DFT results

Crystal  System  Theory  Remark  Shortest distance from the molecule's Mo to the surface's Mo [Å]  Shortest distance from the molecule's O to the surface's Mo [Å]  Shortest distance from the molecule's Mo to the surface's O [Å]  Elongation of the molecule's most stretched Mo-O bond on adsorption [%]  Net Bader charge of the adsorbed molecule [e]
Mo(110), with half a layer of O in threefold hollows (2×1)  MoO2Cl2 adsorbed, 1.12 nm² cell  r²SCAN+rVV10  a bond of the adsorbed molecule is much longer than in the gas  2.63  2.04  2.09  23  -0.87